Simulation summary

VRuRhZn (space group P4/nmm) by DFT (r2SCAN) -> bulk elastic modulus 242 GPa
Mg2RhB2 (space group Cmmm) by DFT (r2SCAN) -> bulk elastic modulus 133 GPa
BC2N (space group R3m) by DFT (r2SCAN) -> bulk elastic modulus 408 GPa [measured: BC2N (cubic): bulk modulus 282 GPa]
CsTl2F6 (space group Fm-3m), treated as non-magnetic by DFT (r2SCAN) -> bulk elastic modulus 64 GPa
LiBO2 (space group P21/c), no spin by r2SCAN+rVV10 -> bulk elastic modulus 68 GPa
CsSnIO6 (space group Imma) by DFT (r2SCAN) -> bulk elastic modulus 107 GPa
Ba2Pt (space group P-3m1) by DFT (r2SCAN) -> bulk elastic modulus 15 GPa
HfZrBe2B2 (space group Pmmm) by DFT (r2SCAN) -> bulk elastic modulus 174 GPa
Tl2S (thallous sulfide) (space group R-3m) by r2SCAN+rVV10 -> bulk elastic modulus 21 GPa
vacancy-ordered double perovskite cesium hexabromoplatinate by r2SCAN+rVV10 -> bulk elastic modulus 15 GPa
TlBS3 (space group P2_1/c) by r2SCAN+rVV10 -> bulk elastic modulus 28 GPa
Heusler ScPd2Al (space group Fm-3m) by DFT (PBE) -> bulk elastic modulus 130 GPa
TlMnCrO4 (space group P1) by r2SCAN+rVV10 -> bulk elastic modulus 49 GPa
L12 NbRu3 by DFT (r2SCAN) -> bulk elastic modulus 288 GPa
Ga3IrSe3 (space group Cm) by r2SCAN+rVV10 -> bulk elastic modulus 95 GPa
MnSn2 (manganese distannide) (space group I4/mcm) by DFT (r2SCAN) -> bulk elastic modulus 56 GPa
YCrO3 (yttrium chromite) (space group Pnma) by DFT (PBE) -> bulk elastic modulus 189 GPa [measured: bulk modulus 208 GPa (GdFeO3-type perovskite, isothermal, from high-pressure compression)]
Na5Hf2F13 (space group C2/m) by DFT (r2SCAN) -> bulk elastic modulus 52 GPa
ThPtSi (space group I41md) by DFT (r2SCAN) -> bulk elastic modulus 148 GPa
YZrBi (space group I4/mmm) by DFT (r2SCAN) -> bulk elastic modulus 74 GPa
BaHgSe2 (space group Pmc2_1) by r2SCAN+rVV10 -> bulk elastic modulus 37 GPa
YCoP (space group I41md), no spin by DFT (r2SCAN) -> bulk elastic modulus 141 GPa
CsTl3(CO3)Cl2 (space group Pm) by r2SCAN+rVV10 -> bulk elastic modulus 20 GPa
MoMnP (space group Pnma) by DFT (r2SCAN) -> bulk elastic modulus 200 GPa